Computed values

DFT-PBEsol gives AlRu2Ti (space group #123) a volume of 13.7 Å³/atom.
DFT-PBEsol gives Ba4Se3S (space group Pm-3m) a volume of 34.5 Å³/atom.